{"compound": "Ag4Br5F2", "space_group": "C2/m", "method": "r2SCAN+rVV10", "Ag 4d contribution to N(EF) in states per eV per Ag atom": 0.47, "Br 4p contribution to N(EF) in states per eV per Br atom": 0.50, "F 2p contribution to N(EF) in states per eV per F atom": 0.23}
{"compound": "ScSn2", "space_group": "Cmmm", "method": "DFT (r2SCAN)", "Sc 3d contribution to N(EF) in states per eV per Sc atom": 0.54, "Sn 5s contribution to N(EF) in states per eV per Sn atom": 0.036, "Sn 5p contribution to N(EF) in states per eV per Sn atom": 0.25}
{"compound": "AsTe2", "space_group": "Pnma", "method": "r2SCAN+rVV10", "As 4s contribution to N(EF) in states per eV per As atom": 0.021, "As 4p contribution to N(EF) in states per eV per As atom": 0.21, "Te 5s contribution to N(EF) in states per eV per Te atom": 0.017, "Te 5p contribution to N(EF) in states per eV per Te atom": 0.32}
{"compound": "Zn2Pt2O7", "space_group": "Fd-3m", "method": "DFT (r2SCAN)", "Zn 3d contribution to N(EF) in states per eV per Zn atom": 0.11, "Pt 5d contribution to N(EF) in states per eV per Pt atom": 0.90, "O 2p contribution to N(EF) in states per eV per O atom": 0.58}
{"compound": "Nb3GaSi", "space_group": "Cmmm", "method": "DFT (r2SCAN)", "Nb 4d contribution to N(EF) in states per eV per Nb atom": 0.51, "Ga 4s contribution to N(EF) in states per eV per Ga atom": 0.005, "Ga 4p contribution to N(EF) in states per eV per Ga atom": 0.092, "Si 3p contribution to N(EF) in states per eV per Si atom": 0.050}
{"compound": "Mn4Sb3", "space_group": "C2/m", "method": "DFT (r2SCAN)", "Mn 3d contribution to N(EF) in states per eV per Mn atom": 0.35, "Sb 5s contribution to N(EF) in states per eV per Sb atom": 0.020, "Sb 5p contribution to N(EF) in states per eV per Sb atom": 0.33}
{"compound": "Rh2Pd3Pt3", "space_group": "Immm", "method": "DFT (r2SCAN)", "Rh 4d contribution to N(EF) in states per eV per Rh atom": 1.24, "Pd 4d contribution to N(EF) in states per eV per Pd atom": 0.79, "Pt 5d contribution to N(EF) in states per eV per Pt atom": 1.01}
{"compound": "Mg4Zn2Ga5", "space_group": "P2/m", "method": "DFT (r2SCAN)", "Zn 3d contribution to N(EF) in states per eV per Zn atom": 0.008, "Ga 4s contribution to N(EF) in states per eV per Ga atom": 0.096, "Ga 4p contribution to N(EF) in states per eV per Ga atom": 0.39}